Simulation summary

AgAl3Bi2Se2 [P-4m2], pressure: 1 GPa
functional: PBEsol
volume: 27.4 Å³ per atom

AsBiIn2 [P-4m2]
functional: PBEsol+D3
elastic stiffness constant C44: 21.29 GPa
Poisson's ratio (Voigt–Reuss–Hill average): 0.340
vL (polycrystal): 3.261 km s⁻¹
isotropic aggregate VS: 1.606 km s⁻¹
ΘD (elastic): 169.3 K

beta-acetonitrile (C2H3N), pressure: 4 GPa
functional: LDA
computed band-gap energy: 5.78 eV

nine-layer rhombohedral barium ruthenate, +1.5% strain along the [1-100] axis, no transverse cell relaxation
functional: PBEsol
electronic density of states near the Fermi level (within about 0.4 eV): 0.597 states/eV per atom
E(ε) − E(0): 1.535 meV/atom
uniaxial normal stress (compression negative): 2.715 GPa

pentaniobium trisilicide [I4/mcm], +3% strain along the [100] axis, no transverse cell relaxation
functional: PET-OMAD-S (machine-learned potential)
E(ε) − E(0): 13.98 meV/atom
uniaxial normal stress (compression negative): 9.191 GPa

MoRb4S4 [P-43m], [110]–[001] shear strain: +1.2%
functional: SevenNet-l3i5 (machine-learned potential)
E(ε) − E(0): 0.058 meV/atom
shearing stress (τ): 0.046 GPa

C6HCl2N3O6 [C2], at 1.5 GPa
functional: r2SCAN+D3(BJ)-ATM
computed min. direct gap: 2.889 eV

BaBiK [F-43m]
functional: r2SCAN
remark: doubtful
direction-averaged hole mass mh (harmonic mean): 1.118 m_0

Ag6AsPS6 [R3]
functional: PBEsol
computed min. direct gap: 1.528 eV

Al4InNSb4 [I-4], pressure: 1 GPa
functional: HSE06
computed band-gap energy: 1.05 eV

Al4GdIn2Y [P4/mmm]
functional: MACE-MPA-0 (machine-learned potential)
volume: 21.4 Å³ per atom

Au2Cu3Pd3 [Cmmm], +2% (001) biaxial strain
functional: EAM (force field)
E(ε) − E(0): 3.386 meV/atom
average in-plane stress (tensile positive): 1.740 GPa